{"compound": "an isolated pair of neutral Mo and La atoms", "system": "lowest electronic state found, relative to the separate atoms", "method": "scalar-relativistic r2SCAN", "remark": "not checked against measurements", "interaction potential at an internuclear distance of 0.35 Å [eV]": 8844.4, "interaction potential at an internuclear distance of 0.4 Å [eV]": 6091.1, "interaction potential at an internuclear distance of 0.45 Å [eV]": 4382.6, "interaction potential at an internuclear distance of 0.5 Å [eV]": 3241.8, "interaction potential at an internuclear distance of 0.6 Å [eV]": 1836.9, "interaction potential at an internuclear distance of 0.7 Å [eV]": 1058.9}
{"compound": "GaN(0001), with three F for every four top Ga atoms", "system": "band of the Ga-F stretch of F bonded to Ga (3 modes per cell), simulation cell of 1.0 nm²", "method": "rev-vdW-DF2", "remark": "the slab has an unscreened polarization field", "harmonic freq. (intensity-weighted avg.) [cm⁻¹]": 627}